r2SCAN gives CsCl-type TiTc a magnetic moment per atom of 0.00 μB/atom.